When the (101) facet of Ru$_2$Zn$_3$Sn$_2$ intermetallic in No. 62 (top layer Sn, then Zn and Zn and, on the other side, top layer Zn, then Ru) is calculated with DFT (r2SCAN), the mean surface excess energy per unit area is 1.51 J/m² and the mean direction-averaged surface stress (tensile positive) is 1.2 N/m. When the (0001) facet of lanthanum magnesium zinc phosphide LaMg$_2$ZnP$_3$ in No. 194 (top layer a half-occupied layer of ZnP, then Mg) is calculated with DFT (r2SCAN), the surface relaxation Δz of the outer Zn atoms (relative to the slab center, outward positive) is 0.19 Å and the surface relaxation Δz of the outer P atoms (relative to the slab center, outward positive) is -0.56 Å. We ran hybrid DFT (HSE06) on a substitutional Ag impurity at the Cd site adjacent to a substitutional Na impurity at the Cd site in zinc-blende cadmium telluride in No. 216 and found that its binding energy (Fermi energy at the valence band edge, isolated defects minus complex) is 0.77 eV, its binding energy (Fermi energy at mid-gap, isolated defects minus complex) is -0.32 eV, its binding energy (Fermi energy at the conduction band edge, isolated defects minus complex) is -0.32 eV and its binding energy (neutral pair from neutral constituents, isolated defects minus complex) is 0.77 eV. When a substitutional C impurity at the P site in ordered InAs$_{0.25}$P$_{0.75}$ in No. 215 (in the growth limit that most favours this defect) is calculated with r2SCAN+rVV10 with HSE06 band edges, the ΔE$_f$(q = 0) with the Fermi energy at the VBM is 2.97 eV and the ΔE$_f$(q = -1) with the Fermi energy at the VBM is 3.01 eV. We ran r2SCAN+rVV10 with HSE06 band edges on antisite Sn on the Zr sublattice in zirconium tin sulfide ZrSnS$_3$ in No. 62 and found that its number of unpaired electrons in the 0 charge state is 0.00, its number of unpaired electrons in the -1 charge state is 1 and its number of unpaired electrons in the -2 charge state is 0.00. When a chemically disordered alloy of LuInSi$_2$O$_7$ in No. 12 is calculated with DFT (r2SCAN), the average lutetium–oxygen nearest-neighbour (NN) separation is 2.22 Å and the average indium–oxygen nearest-neighbour (NN) separation is 2.18 Å. When a substitutional O impurity at the F site in barium aluminum fluoride Ba$_3$Al$_2$F$_{12}$ in No. 58 (Wyck. 4f, x/a = 0, y/b = 0.5, z/c = 0.37) is calculated with r2SCAN with HSE06 band edges, the zero-phonon line (ZPL) for electron capture at q = 0 is 6.07 eV, the reorganisation energy λ for electron capture by a centre of charge 0 is 2.03 eV, the mean phonon energy of the q → q − 1 electron-capture transition with q = 0 is 63 meV, the lower bound on the Huang–Rhys factor S for electron capture in charge state 0 is 32.3, the configuration-coordinate crossing-point barrier for electron capture by the 0 charge state is 2.01 eV and the emission peak energy for radiative electron capture in charge state 0 is 4.04 eV. We ran r2SCAN+rVV10 on the (110) facet of lead tin telluride Pb$_7$SnTe$_8$ in No. 225 (top layer a half-occupied layer of Pb$_4$Te$_4$, then Pb$_3$SnTe$_4$, from the bulk band edges) and found that its CBM depth below vacuum is 3.7 eV.